Simulation summary

Compound & Space group & Case & Theory & Result \\
\hline
CaAl2Si2-type BaMg₂As₂ & - & (11-20) facet, 6.7 Å film & DFT-LDA & ionization potential 3.67 eV \\
monoclinic BaCoS₂O₈ & C2/m, no. 12 & neutral cobalt self-interstitial (Coᵢ), 36-atom cell & r2SCAN meta-GGA & largest shift of a host atom 0.364 Å \\
KTl & P63/mmc & (10-10) surface, 13.9 Å film & PET-OMat-S (machine-learned potential) & surface energy 0.24 J/m2 \\
cubic CuZnBi & F-43m, no. 216 & (110) facet, 6.6 Å film & BEEF-vdW & work function 4.49 eV \\